## AlMn4Ti3 (space group Im-3m)
r2SCAN meta-GGA results
bulk modulus B: 91 GPa